Simulation summary

| crystal | case | functional | remark | quadrupole coupling C_Q of ⁶⁷Zn [MHz] | field-gradient asymmetry η |
|---|---|---|---|---|---|
| amorphous InGaZnO4 | Zn atom (bonded to 4 O; 3.61 Å from the defect) at an O vacancy holding two H (charge 0; as two H on metals; the missing O was bonded to 2 Ga and 1 Zn; nearest metals Ga at 1.9 Å, Zn at 2.1 Å, Ga at 2.5 Å, Ga at 3.1 Å and Zn at 3.4 Å) | DFT-r2SCAN | such values missed their lab check; a learned potential made the glass | 31.5 | 0.67 |